Simulation summary

[r2SCAN] non-crystalline InGaZnO4 formed by cooling at 270 kelvin per picosecond, O atom (bonded to 1 In, 1 Ga and 1 Zn; 3.45 Å from the defect) at interstitial H (charge -1; as a hydroxyl; nearest metals In at 2.7 Å, In at 2.8 Å, Ga at 3.2 Å, In at 3.5 Å and Zn at 3.5 Å) (remark: such values missed their lab check; a learned potential made the glass; it may ionize in a larger cell; metals trap two of the electrons, and in HSE06 such forms are almost never as stable as charge +1): C_Q(¹⁷O) = 5.86 MHz, EFG tensor asymmetry = 0.40
[LAK on r2SCAN geometries] non-crystalline In-Zn oxide of metal composition In:Zn = 1:1, O atom (bonded to 2 In and 2 Zn; 2.85 Å from the defect) at an O vacancy holding one H (charge -1; as H on metal; the missing O was bonded to 3 In and 1 Zn; nearest metals In at 1.7 Å, In at 2.3 Å, In at 2.5 Å, In at 2.5 Å and Zn at 3.5 Å) (remark: such values missed their lab check; a learned potential made the glass; it may ionize in a larger cell; metals trap two of the electrons, and in HSE06 such forms are almost never as stable as charge +1): C_Q(¹⁷O) = -1.32 MHz
[LAK on r2SCAN geometries] amorphous In-Ga-Zn oxide (In:Ga:Zn = 2:1:2), O atom (bonded to 2 In and 2 Zn; 3.44 Å from the defect) at interstitial H (charge +1; as a hydroxyl; nearest metals Ga at 2.3 Å, Zn at 2.5 Å, In at 2.5 Å, Ga at 2.6 Å and Zn at 2.9 Å) (remark: such values missed their lab check; a learned potential made the glass): C_Q(¹⁷O) = 2.31 MHz
[r2SCAN] non-crystalline In–Ga–Zn oxide with [In]:[Ga]:[Zn] = 5:1:6, O atom (bonded to 2 In, 1 Ga and 1 Zn at 1.95 to 2.33 Å), undefected host, quenched structure no. 2 (remark: such values missed their lab check; a learned potential made the glass): C_Q(¹⁷O) = -1.04 MHz, EFG tensor asymmetry = 0.47
[LAK on r2SCAN geometries] non-crystalline In–Ga–Zn oxide with [In]:[Ga]:[Zn] = 4:2:3, O atom (bonded to 1 Ga and 1 Zn; to 1 In, 1 Ga and 1 Zn without the defect; 2.16 Å from the defect) at an O vacancy (charge +2; the missing O was bonded to 1 In, 2 Ga and 1 Zn; nearest metals In at 2.2 Å, Ga at 2.2 Å, Ga at 2.4 Å, Zn at 3.1 Å and Ga at 3.2 Å) (remark: such values missed their lab check; a learned potential made the glass; the structure isn't a minimum in HSE06; the sign means little, as η is near 1): C_Q(¹⁷O) = -4.28 MHz
[LAK on r2SCAN geometries] non-crystalline In2O3, O atom (bonded to 4 In; 3.66 Å from the defect) at an O vacancy holding one H (charge +1; as H on metal; the missing O was bonded to 3 In; nearest metals In at 2.3 Å, In at 2.7 Å, In at 2.8 Å, In at 2.8 Å and In at 3.6 Å) (remark: such values missed their lab check; a learned potential made the glass): C_Q(¹⁷O) = 1.36 MHz
[HSE06 on r2SCAN geometries] amorphous In-Ga-Zn oxide (In:Ga:Zn = 4:1:1), O atom (bonded to 4 In; 2.76 Å from the defect) at an O vacancy (charge 0; the missing O was bonded to 3 In and 1 Zn; nearest metals In at 1.9 Å, In at 2.0 Å, In at 2.4 Å, Zn at 2.7 Å and Ga at 3.6 Å) (remark: such values missed their lab check; a learned potential made the glass; it may ionize in a larger cell): C_Q(¹⁷O) = -2.63 MHz
[r2SCAN] amorphous In-Ga-Zn oxide (In:Ga:Zn = 1:3:6), O atom (bonded to 2 In and 1 Ga; to 2 In, 1 Ga and 1 Zn without the defect; 3.76 Å from the defect) at interstitial H (charge -1; as a hydroxyl; nearest metals Ga at 2.4 Å, Zn at 2.6 Å, In at 2.7 Å, In at 2.7 Å and Zn at 3.0 Å) (remark: such values missed their lab check; a learned potential made the glass; metals trap two of the electrons, and in HSE06 such forms are almost never as stable as charge +1): C_Q(¹⁷O) = 5.22 MHz, EFG tensor asymmetry = 0.27
[HSE06 on r2SCAN geometries] amorphous In-Ga-Zn oxide (In:Ga:Zn = 5:1:3), O atom (bonded to 2 In and 1 Ga; 3.48 Å from the defect) at interstitial H (charge +1; as a hydroxyl; nearest metals Zn at 2.4 Å, In at 2.6 Å, Ga at 2.6 Å, In at 2.8 Å and In at 3.1 Å) (remark: such values missed their lab check; a learned potential made the glass): C_Q(¹⁷O) = 4.73 MHz
[r2SCAN] non-crystalline Ga2O3, O atom (bonded to 3 Ga; 2.68 Å from the defect) at interstitial H (charge -1; as a hydroxyl; nearest metals Ga at 2.5 Å, Ga at 2.5 Å, Ga at 2.6 Å, Ga at 2.7 Å and Ga at 2.7 Å) (remark: such values missed their lab check; a learned potential made the glass; metals trap two of the electrons, and in HSE06 such forms are almost never as stable as charge +1; includes a lasting rearrangement of the glass): C_Q(¹⁷O) = 5.47 MHz, EFG tensor asymmetry = 0.56
[LAK on r2SCAN geometries] non-crystalline In–Ga–Zn oxide with [In]:[Ga]:[Zn] = 2:2:1, O atom (bonded to 2 In and 2 Zn at 1.94 to 2.15 Å), undefected host, quenched structure no. 8 (remark: such values missed their lab check; a learned potential made the glass): C_Q(¹⁷O) = -2.58 MHz
[LAK on r2SCAN geometries] non-crystalline In–Ga–Zn oxide with [In]:[Ga]:[Zn] = 2:3:1, O atom (bonded to 1 In, 1 Ga and 2 Zn; 3.72 Å from the defect) at an O vacancy holding one H (charge +1; as H on metal; the missing O was bonded to 1 In, 2 Ga and 1 Zn; nearest metals Ga at 2.0 Å, Ga at 2.2 Å, Zn at 2.2 Å, In at 2.6 Å and Ga at 2.9 Å) (remark: such values missed their lab check; a learned potential made the glass; includes a lasting rearrangement of the glass; the sign means little, as η is near 1): C_Q(¹⁷O) = -2.59 MHz
[r2SCAN] non-crystalline In–Ga–Zn oxide with [In]:[Ga]:[Zn] = 1:1:2, O atom (bonded to 1 Ga and 2 Zn; 2.77 Å from the defect) at interstitial H (charge -1; as H on metal; nearest metals Zn at 1.7 Å, Zn at 1.7 Å, Zn at 2.7 Å, In at 2.9 Å and Zn at 3.0 Å) (remark: such values missed their lab check; a learned potential made the glass; usually not the lowest form at this charge): C_Q(¹⁷O) = 4.44 MHz, EFG tensor asymmetry = 0.84
[r2SCAN] non-crystalline In-Ga oxide of metal composition In:Ga = 1:5, O atom (bonded to 1 In and 2 Ga; 2.98 Å from the defect) at an O vacancy (charge 0; the missing O was bonded to 1 In and 3 Ga; nearest metals Ga at 1.3 Å, In at 2.2 Å, Ga at 2.4 Å, Ga at 3.0 Å and In at 3.5 Å) (remark: such values missed their lab check; a learned potential made the glass): C_Q(¹⁷O) = 4.58 MHz, EFG tensor asymmetry = 0.17
[LAK on r2SCAN geometries] amorphous In-Ga-Zn oxide (In:Ga:Zn = 3:1:2), O atom (bonded to 2 In and 1 Ga; 3.11 Å from the defect) at interstitial H (charge -1; as H on metal; nearest metals In at 1.7 Å, Ga at 2.9 Å, In at 3.0 Å, In at 3.4 Å and In at 3.4 Å) (remark: such values missed their lab check; a learned potential made the glass; usually not the lowest form at this charge): C_Q(¹⁷O) = 4.28 MHz
[r2SCAN] amorphous In-Ga-Zn oxide (In:Ga:Zn = 1:1:4), O atom (bonded to 1 Ga and 2 Zn; to 1 Ga and 3 Zn without the defect; 1.57 Å from the defect) at interstitial H (charge +1; as a hydroxyl; nearest metals Zn at 2.3 Å, Zn at 2.4 Å, Zn at 2.4 Å, In at 2.5 Å and Zn at 2.6 Å) (remark: such values missed their lab check; a learned potential made the glass; includes a lasting rearrangement of the glass): C_Q(¹⁷O) = 3.53 MHz, EFG tensor asymmetry = 0.38
[LAK on r2SCAN geometries] non-crystalline In-Ga oxide of metal composition In:Ga = 1:2, O atom (bonded to 1 In and 2 Ga; 3.95 Å from the defect) at an O vacancy (charge 0; the missing O was bonded to 1 In and 3 Ga; nearest metals In at 1.8 Å, Ga at 1.9 Å, Ga at 2.3 Å, Ga at 2.3 Å and Ga at 3.2 Å) (remark: such values missed their lab check; a learned potential made the glass): C_Q(¹⁷O) = 2.84 MHz
[r2SCAN] non-crystalline In–Ga–Zn oxide with [In]:[Ga]:[Zn] = 1:3:2, O atom (bonded to 2 In, 1 Ga and 1 Zn at 1.85 to 2.32 Å), undefected host, quenched structure no. 7 (remark: such values missed their lab check; a learned potential made the glass): C_Q(¹⁷O) = -2.77 MHz, EFG tensor asymmetry = 0.36
[LAK on r2SCAN geometries] non-crystalline In-Ga oxide of metal composition In:Ga = 3:1, O atom (bonded to 2 In and 2 Ga at 1.86 to 2.55 Å), undefected host, quenched structure no. 2 (remark: such values missed their lab check; a learned potential made the glass): C_Q(¹⁷O) = 4.30 MHz
[HSE06 on r2SCAN geometries] non-crystalline In-Zn oxide of metal composition In:Zn = 5:1, O atom (bonded to 1 In and 2 Zn; 2.65 Å from the defect) at interstitial H (charge -1; as a hydroxyl; nearest metals Zn at 2.4 Å, Zn at 2.5 Å, In at 2.7 Å, In at 2.7 Å and In at 3.5 Å) (remark: such values missed their lab check; a learned potential made the glass; it may ionize in a larger cell; metals trap two of the electrons, and in HSE06 such forms are almost never as stable as charge +1; includes a lasting rearrangement of the glass): C_Q(¹⁷O) = 4.99 MHz
[r2SCAN] non-crystalline Ga-Zn oxide of metal composition Ga:Zn = 1:2, O atom (bonded to 1 Ga and 2 Zn at 1.86 to 1.93 Å), undefected host, quenched structure no. 2 (remark: such values missed their lab check; a learned potential made the glass): C_Q(¹⁷O) = 3.76 MHz, EFG tensor asymmetry = 0.58
[LAK on r2SCAN geometries] non-crystalline In–Ga–Zn oxide with [In]:[Ga]:[Zn] = 1:2:1, O atom (bonded to 1 Ga and 2 Zn; 3.43 Å from the defect) at an O vacancy (charge 0; the missing O was bonded to 1 Ga and 3 Zn; nearest metals Zn at 1.5 Å, Zn at 1.6 Å, Zn at 1.6 Å, Ga at 2.7 Å and In at 3.5 Å) (remark: such values missed their lab check; a learned potential made the glass): C_Q(¹⁷O) = 3.20 MHz
[HSE06 on r2SCAN geometries] non-crystalline In–Ga–Zn oxide with [In]:[Ga]:[Zn] = 3:2:1, O atom (bonded to 1 In and 2 Ga; 2.70 Å from the defect) at an O vacancy holding one H (charge +1; as H on metal; the missing O was bonded to 2 In and 2 Ga; nearest metals In at 2.0 Å, Ga at 2.3 Å, In at 2.3 Å, Ga at 2.4 Å and In at 2.9 Å) (remark: such values missed their lab check; a learned potential made the glass; the sign means little, as η is near 1): C_Q(¹⁷O) = 4.94 MHz